Computed values

rhombohedral SnGeCS (space group R3m) by PBEsol -> atomic volume 18.9 Å³/atom
monoclinic MgSe2O5 (space group C2/c), +2.4% uniaxial strain along [001] by PBEsol -> a-axis length 7.941 Å, b 10.62 Å, length of lattice vector c 5.708 Å, mass per unit volume 4.055 g/cm³, average nearest-neighbour interatomic distance 1.756 Å, minimum distance from Mg to its nearest neighbors 2.077 Å